At the r2SCAN level, Ba6CmO8 (#225) shows a number of electrons in occupied 5p states per Ba atom of 5.9, a Ba 5p-band center vs. VBM (occupied states) of -11.76 eV, a Cm 6d orbital occupancy per atom of 1.5, an occupied Cm 6d band center relative to the VBM of -2.60 eV, a Cm 5f orbital occupancy per atom of 6.9 and an occupied Cm 5f band center relative to the VBM of -1.85 eV.
At the r2SCAN level, Ta2MnFe3 (#166) shows a number of electrons in occupied 5d states per Ta atom of 4.1, a centroid of the occupied Ta 5d PDOS (EF = 0) of -2.72 eV, a number of electrons in occupied 3d states per Mn atom of 5.8, a centroid of the occupied Mn 3d PDOS (EF = 0) of -2.32 eV, a number of electrons in occupied 3d states per Fe atom of 6.7 and a centroid of the occupied Fe 3d PDOS (EF = 0) of -2.71 eV.
At the r2SCAN level, SrLa2MgCo (P4/mmm) shows a number of electrons in occupied 5d states per La atom of 2.6, a centroid of the occupied La 5d PDOS (EF = 0) of -1.51 eV, a number of electrons in occupied 4f states per La atom of 0.2, a centroid of the occupied La 4f PDOS (EF = 0) of -1.23 eV, a number of electrons in occupied 3d states per Co atom of 8.0 and a centroid of the occupied Co 3d PDOS (EF = 0) of -1.73 eV.
At the r2SCAN level, Pd8Ag2Bi (#12) shows a number of electrons in occupied 6p states per Bi atom of 2.9 and a centroid of the occupied Bi 6p PDOS (EF = 0) of -4.57 eV.
At the r2SCAN level, Mg6CrN5 (#193) shows a number of electrons in occupied 3d states per Cr atom of 4.7, a Cr 3d-band center vs. VBM (occupied states) of -3.18 eV, a number of electrons in occupied 2p states per N atom of 4.8 and a N 2p-band center vs. VBM (occupied states) of -3.54 eV.
According to r2SCAN, Ca5Ir2Bi (#140) has a number of electrons in occupied 5d states per Ir atom of 8.8, a centroid of the occupied Ir 5d PDOS (EF = 0) of -1.93 eV, a number of electrons in occupied 6s states per Bi atom of 1.9, a centroid of the occupied Bi 6s PDOS (EF = 0) of -10.91 eV, a number of electrons in occupied 6p states per Bi atom of 4.8 and a centroid of the occupied Bi 6p PDOS (EF = 0) of -2.37 eV.
According to r2SCAN, argyrodite Ag7PS6 has a number of electrons in occupied 4d states per Ag atom of 9.8, an Ag 4d-band center vs. VBM (occupied states) of -3.24 eV, a number of electrons in occupied 3p states per P atom of 2.8, a number of electrons in occupied 3p states per S atom of 4.8 and a S 3p-band center vs. VBM (occupied states) of -3.15 eV.
At the r2SCAN+rVV10 level, W2MoSe4S2 (P3m1) shows a number of electrons in occupied 3p states per S atom of 4.3 and a S 3p-band center vs. VBM (occupied states) of -4.31 eV.